Calculated properties

Ru growth on Ru(0001) by thermal ALD, half-cycle A: RuO4, half-cycle B: SiH(CH3)3, doses: 10 Pa for 2 s then 100 Pa for 10 s, with 5 s purges by a mean-field microkinetic model on RPBE//rev-vdW-DF2 (worse than guessing on published processes) (remark: this model missed its lab check; no growth of Ru, with solid SiO2 favoured; that may be false, as this functional puts deposition too far uphill) → net Ru growth per cycle at 300 °C 0.00 atoms/nm²
the reactant complex of the gas-phase protolysis RuOF4 + CH3OH → RuO(CH3O)F3 + HF, singlet by ωB97M-V//ωB97X-D3(BJ) (remark: not checked against measurements) → H(298 K) − ΣH(free reactants, 298 K) -62.8 kJ mol⁻¹
Ge(100)-(2×1) with each dimer capped by two H, one per atom, plus 1.6 adsorbed O per nm², reaction 1/2 O2(g) → O(surface), lateral cell area of 1.28 nm² by HSE06//r²SCAN+rVV10 (remark: r2SCAN+rVV10 missed its lab check on metals; a rebuilt layer, which a real surface needn't reach) → mean energy change of the reaction on going from zero to this coverage -2.49 eV, average reaction energy from 0.8 per nm² to this coverage -2.55 eV
AuAl2 (Fm-3m), scandium incorporated on the aluminum sublattice (Sc_{Al}), Δμ_i ≤ 0 and vacancy E_f ≥ 0 as the only bounds on the rich limits, no limits from other compounds by r²SCAN (remark: not checked against measurements) → defect formation energy of dissolved Sc, Au-rich chemical potentials, bulk Sc reference -0.90 eV, defect formation energy of dissolved Sc, Al-rich chemical potentials, bulk Sc reference -0.17 eV
hydroxyl-terminated monoclinic ZrO2(001) with 7.5 bridging OH/nm², loaded with 7.5 HCl/nm², reaction HCl(g) → HCl(surface, split or whole), lateral cell area of 1.07 nm² by RPBE//r²SCAN+rVV10 (remark: not checked against measurements; a rebuilt layer, which a real surface needn't reach) → mean energy change of the reaction on going from zero to this coverage -0.30 eV, average reaction energy from 5.6 per nm² to this coverage 0.23 eV
P-doped amorphous SiO2 (PSG) with eight Si atoms for every P atom (simulation cell Si32P4O74), reaction P=O + HCl → P(Cl)-OH of one molecule with one P=O bond, one reacting P=O bond (1.45 Å, chosen for a low TS), attacked P center bonded to 4 O in all, the bond's O to 1 P by r²SCAN+rVV10 (remark: the glass is a bond-switching model) → ΔZPE of the pre-reaction complex (vs. free molecule + bare glass) 0.07 eV, ZPE(products) − ZPE(free reactant molecule) − ZPE(empty glass) 0.16 eV
α-quartz SiO2, oxygen self-interstitial neighboring sulfur incorporated on the oxygen sublattice (O_{i}–S_{O}), lowest-energy structure taken separately for each charge by DD-r²SCAN (remark: not checked against measurements) → lowest principal elastic dipole moment at charge 0 (positive sign: defect expands the lattice) 2.4 eV, intermediate eigenvalue of the elastic dipole tensor in charge state 0 (positive for lattice expansion) 5.0 eV, elastic dipole tensor, max. principal value (q = 0, > 0 for expansion) 20.5 eV
tetragonal (P42/nmc) ZrO2 co-doped with 3.12 at.% Ge and 3.12 at.% Ti (cation basis), fully relaxed Zr30GeTiO64 supercell, one special quasi-random structure by HSE06 on r²SCAN+rVV10 geometries (remark: the same calculation in r2SCAN+rVV10 missed its lab check) → relative energy (polar Pca2_1 phase = 0) 1.3 meV per formula unit
aqueous conversion of [CrO3(H3PO4)] (tetrahedral, singlet, ligand bound by 1 phosphoryl O, protonated at phosphoryl O ×3) to [CrO2(H2PO4)(OH)] (tetrahedral, singlet, ligand bound by 1 phosphoryl O, protonated at phosphoryl O ×2), balanced by liquid water; ligand, in any protonation state: phosphate by r²SCAN-D4/SMD//B3LYP-D4 with no outer waters (remark: not checked against measurements) → standard ΔG at 25 °C 4.0 kJ mol⁻¹
C(100)-(2×1):H diamond with one H per dimer C, etch step (*C)2(*CH)CH + HCl(g) → (*C)2CHCl + *CH2 (HCl breaking the C-C dimer bond), periodic slab with a lateral area of 1.01 nm² by rev-vdW-DF2//r²SCAN+rVV10 (remark: r2SCAN+rVV10 missed its lab check on barriers; a higher saddle may lie on the way; the saddle covers only a later part of the step) → forward barrier from the adsorbed state 1.91 eV, transition-state energy relative to the separated reactants 1.77 eV, ΔE‡_overall (maximum of E_j − E_i with state j after state i) 1.91 eV
In-Zn-O in the amorphous phase (In:Zn at. ratio 2:1), O atom (bonded to 3 In and 1 Zn; 3.97 Å from the defect) at interstitial H (charge -1; as a hydroxyl; nearest metals In at 2.4 Å, In at 2.5 Å, Zn at 2.6 Å, In at 2.7 Å and In at 2.8 Å) by r²SCAN (remark: such values missed their lab check; a learned potential made the glass; it may ionize in a larger cell; metals trap two of the electrons, and in HSE06 such forms are almost never as stable as charge +1; includes a lasting rearrangement of the glass; the sign means little, as η is near 1) → ¹⁷O quadrupole coupling C_Q (eQV_zz/h) 2.65 MHz, EFG asymmetry parameter η 0.95
monoclinic HfO2 (P2_1/c), lithium interstitial defect neighboring lanthanum incorporated on the hafnium sublattice (Li_{i}–La_{Hf}), defect charge of 0 by r²SCAN → Bader atomic charge at a single O site (distance to defect centre: 1.0 Å) -1.33 e, Bader atomic charge at a single O site (distance to defect centre: 2.2 Å) -1.34 e, Bader atomic charge at a single O site (distance to defect centre: 2.3 Å) -1.34 e, mean Bader charge on 2 O atoms at 2.6 Å from the defect centre -1.30 e, Bader atomic charge at a single Hf site (distance to defect centre: 2.7 Å) 2.60 e, Bader atomic charge at a single Hf site (distance to defect centre: 2.9 Å) 2.62 e
the gas-phase dissociative ionization e⁻ + BF3(thf) → BF3⁺ + THF + 2 e⁻, thf: tetrahydrofuran by CCSD(T)//ωB97X-D3(BJ) (remark: not checked against measurements) → E_th (thermochemical, 0 K) 16.36 eV
bare aluminum (111) substrate, band of the scissor of CH2 bonded to C and Ru (mixed with the C-C stretch of CH2 bonded to C and Ru; 2 modes per cell) at the reacting site after the step Ru(dmbd)(CO)3 → Ru(dmbd)(CO)2* + CO* (dmbd = 2,3-dimethylbutadiene), lateral cell size 1.1 nm² by r²SCAN+rVV10 (remark: not checked against measurements; the product may have lower forms) → IR intensity per cell with the field normal to the surface 0.9 km/mol
hydrolytic cleavage of the silicon–oxygen bond of the SiO2 model compound SiF3-OSi(OH)3 by H2O in an aqueous medium, no extra explicit H2O, [etchant] = 1 M, associative mechanism by ωB97M-V/SMD//B3LYP-D4 (remark: this method missed its lab check) → Gibbs free energy change from the separated reactants to the product complex at 25 °C 20.7 kJ mol⁻¹
hexagonal La2O3 (P-3m1), interstitial Si, with the pure elements as reservoirs by r²SCAN with HSE06 band edges (remark: a lower state may be missing; an unsure finite-size correction; not checked against measurements) → formation energy with the Fermi level at midgap -0.18 eV